DFT results

Q: What does r²SCAN+rVV10 give for CF2/Ru(0001), clean surface (molecular adsorption, coverage 0.99 nm⁻²)?
A: The Bader net charge on the adsorbed molecule or its fragments is -0.54 e and the change in work function on adsorption (ΔΦ) is 0.20 eV.